crystal  system  theory  remark  result
α-GaN  defect pair of As replacing N and an interstitial Be atom, charge +2, atom: As with 4 Ga at 2.26 to 2.28 Å and 1 Be at 2.90 Å, part of the defect  DFT (r2SCAN)  -  ground-state q_Bader(As) -0.96 e
amorphous In-Ga-Zn oxide (In:Ga:Zn = 1:3:2)  O atom (bonded to 2 Ga and 1 Zn; 2.76 Å from the defect) at interstitial H (charge -1; as H on metal; nearest metals In at 1.9 Å, Ga at 1.9 Å, Zn at 2.0 Å, Ga at 3.1 Å and Ga at 3.3 Å)  HSE06 on r2SCAN geometries  such values missed their lab check; a learned potential made the glass; usually not the lowest form at this charge  C_Q (e²qQ/h) of ¹⁷O 5.18 MHz
O vacancy with 2 added H atoms near the amorphous HfO2/amorphous SiO2 interface  depth in a-SiO2 = 0.8 Å, relative to interface 1  DFT (r2SCAN)  one site in one model; not checked against measurements  E_b relative to 2 free H atoms (positive if bound), at fixed charge q = +1 4.11 eV; E_b relative to 2 free H atoms (positive if bound), at fixed charge q = 0 4.27 eV; energy required to remove 2 H as free atoms, with E_F at the mid-gap of amorphous HfO2 4.27 eV; E_b relative to 2 free H atoms (positive if bound), E_F at the CBM of a-HfO2 4.27 eV
single Zr atom on Se-deficient freestanding monolayer 1T-HfSe2, with a closest pair of Se atoms removed from the top and bottom surfaces  most stable binding configuration  r2SCAN+rVV10  -  atom–sheet distance, measured from the sheet's mid-plane 1.93 Å; net Bader charge of Zr 0.55 e; d_min(Zr–Se) 2.66 Å; d_min(Zr–Hf) 2.87 Å